Computed values

r2SCAN predicts that La<sub>2</sub>Pt<sub>3</sub>Ge (Pmm2, orthorhombic) has an ε′(633 nm) of -0.94 and an ε<sub>2</sub> at 633 nm of 15.
r2SCAN gives NaLu(CO3)2 (C2/c) a m<sub>e</sub>* of 1.40 m0.
r2SCAN gives Y2Ga3Sn3 (Pmmm) an imaginary part of the interband dielectric function at 0.5 eV of 79, an imaginary part of the interband dielectric function at 0.75 eV of 61, an imaginary part of the interband dielectric function at 1 eV of 55, an imaginary part of the interband dielectric function at 1.25 eV of 45, an imaginary part of the interband dielectric function at 1.5 eV of 39 and an imaginary part of the interband dielectric function at 2 eV of 28.
r²SCAN+U predicts that NaMgNpBr<sub>6</sub> (P-31c, trigonal) has a net spin moment of 0.4 μB per atom.
r2SCAN gives Mg4PdIn2 (Cmmm) an electronic DOS at the Fermi energy of 0.28 per eV per atom.
r2SCAN predicts that La<sub>3</sub>Cu<sub>2</sub>Si<sub>3</sub> (Cmcm, orthorhombic) has a La 5d partial density of states at the Fermi level per eV per La atom of 1.38, a La 4f partial density of states at the Fermi level per eV per La atom of 0.084, a Cu 3d partial density of states at the Fermi level per eV per Cu atom of 0.12 and a Si 3p partial density of states at the Fermi level per eV per Si atom of 0.28.
r²SCAN+rVV10 predicts that Pb<sub>3</sub>SnBr<sub>8</sub> (R-3m, rhombohedral) has a density of states effective mass for electrons of 0.69 m0, an effective density of states at the conduction band edge at 300 K of 1.4e+19 per cm³, a ΔE to next CB of 0.79 eV, an effective mass (holes) of 2.3 m0, an effective hole mass for density of states calculations of 7.6 m0 and a valence band effective density of states N<sub>v</sub> at 300 K of 5.3e+20 per cm³.
r²SCAN+rVV10 gives LaY<sub>5</sub>As<sub>6</sub> (C2/m, monoclinic) an elastic constant C<sub>44</sub> of 68.7 GPa, an elastic constant C<sub>55</sub> of 68.5 GPa, an elastic constant C<sub>66</sub> of 54.8 GPa, an elastic constant C<sub>15</sub> of -19.2 GPa, an elastic constant C<sub>25</sub> of 19.0 GPa and an elastic constant C<sub>35</sub> of 0.0 GPa.
r²SCAN+U gives SrLa<sub>3</sub>Cr<sub>4</sub>O<sub>12</sub> (Cm, monoclinic) an electronic DOS at the Fermi energy of 0.22 per eV per atom.
r2SCAN predicts that CaAg<sub>3</sub>Ga<sub>2</sub> (Cmmm, orthorhombic) has a per-atom electron population of the occupied Ag(4d) states of 9.8, an occupied Ag 4d band center relative to the Fermi level of -5.31 eV, a per-atom electron population of the occupied Ga(4s) states of 1.3, an occupied Ga 4s band center relative to the Fermi level of -6.74 eV, a per-atom electron population of the occupied Ga(4p) states of 2.8 and an occupied Ga 4p band center relative to the Fermi level of -3.10 eV.
GW (G₀W₀@r²SCAN) gives In<sub>3</sub>AsSe<sub>3</sub> (Cm, monoclinic) a calculated minimum vertical gap between the valence and conduction bands of 1.12 eV, a Z factor at the valence band edge of 0.74, a spectral weight of the quasiparticle peak at the CBM of 0.79, a calculated band gap in the presence of spin-orbit coupling of 1.11 eV and a calculated E<sub>g</sub>^dir (with SOC) of 1.11 eV.
r2SCAN predicts that LaYAu (P4/nmm, tetragonal) has a DOS at the Fermi level (SOC included) of 0.92 per eV per atom.
HSE06 gives PbCdCoO<sub>4</sub> (Imma, orthorhombic) a calculated bandgap of 0.9 eV.
r²SCAN+rVV10 gives CaSn<sub>2</sub>Br<sub>6</sub> (C2/m, monoclinic) an energy offset between the first and second valence bands of 0.02 eV.
r2SCAN gives TiCrIr2B2 (P-62m, hexagonal) a magnetization of 0.12 T and a degree of spin polarisation at the Fermi energy of -21 %. In experiments on TiCrIr2B2 (phase not stated), the saturation moment per atom is 0.0083 μB (2 K, at 5 T).
r²SCAN+U+rVV10 gives MnBr<sub>3</sub> (P-1, triclinic) an effective mass m<sub>n</sub>* for electrons 8° away from [110] of 1.2 m0 and an effective mass m<sub>n</sub>* for electrons 23° away from [01−1] of 3.3 m0.